Simulation summary

## tantalum phosphide Ta₃P₄ in Imm2, No. 44
r2SCAN results
formation energy: -0.61 eV per atom